First-principles data

[PBEsol] β-AuTi3 in Pm-3n: electronic DOS in a window of about ±0.4 eV centered on the Fermi energy = 1.065 states/eV per atom
[PBEsol] antiperovskite InSc3N: electronic DOS in a window of about ±0.4 eV centered on the Fermi energy = 0.459 states/eV per atom
[r²SCAN] BaTiMnBi2O in Pmmm (remark: doubtful): total magnetic moment per atom = 0.5 Bohr magnetons per atom
[PET-OMat-S (machine-learned potential)] Ga3AlN4 in R3m, +1.6% uniaxial strain along [11-20], other dimensions held: total energy per atom referenced to zero strain = 3.184 meV/atom, uniaxial stress σ (positive in tension) = 5.442 GPa
[r²SCAN] chalcopyrite CGSe: a-axis lattice constant = 5.610 Å, cell parameter along the c axis = 11.10 Å, density = 5.536 g/cm³, mean nearest-neighbor separation = 2.415 Å, Cu–neighbour distance averaged over the 4 closest atoms = 2.409 Å; vs measured: a = 5.618, c = 11.01 Å (chalcopyrite, 298 K), density 5.56 g/cm³ (chalcopyrite)
[HSE06] MgCN2 in P63/mmc, +2.25% shear strain between [1-100] and [11-20]: theoretical minimum vertical band gap = 5.289 eV
[r²SCAN] ZnMgO2 in P-4m2, ε_biax = -1.5% in the (001) plane: theoretical bandgap = 2.2 eV; vs measured: Mg0.5Zn0.5O (alloy): band gap 4.5 eV (film)
[OFR2] SnZnCuRu in F-43m: ΔHf = 0.1 eV atom⁻¹
[r²SCAN] InNi2Fe2 in R-3m: total magnetic moment per atom = 1.4 Bohr magnetons per atom
[HSE06] Mo3Ta in Fm-3m: lowest zone-centre optic mode frequency (negative when imaginary) = 195.1 1/cm
[r²SCAN] OsBeGe in I4mm: CBM effective mass = 0.47 mₑ
[HSE12s] Zr2HfN3 in P-6m2: electronic DOS in a window of about ±0.4 eV centered on the Fermi energy = 0.203 states/eV per atom
[PET-OMAD-S (machine-learned potential)] TiHfC2 in Pmmn: average volume per atom = 11 Å³/atom
[PBEsol] GaInS2 in Pmn21, uniaxially strained by -0.8% along [010] (remark: doubtful: it relaxed to a cell whose proportions differ from the given one's by over 8%): average volume per atom = 21 Å³/atom
[r²SCAN] MoN2 (molybdenum dinitride) in P63/mmc, P = 10 GPa: volumetric change = -2.767 %
[PBEsol] CTiV in P3m1, 3 + 3 superlattice: density = 5.267 g/cm³, mean nearest-neighbor separation = 2.047 Å, a-axis lattice constant = 2.938 Å, cell parameter along the c axis = 14.02 Å, V–neighbour distance averaged over the 3 closest atoms = 2.020 Å, Ti–neighbour distance averaged over the 3 closest atoms = 2.084 Å